Simulation summary

Task: estimate the r2SCAN+rVV10 result for Ir5FeMg2B2 (P4/mbm, no. 127).
Answer: net moment 0.00 μB per atom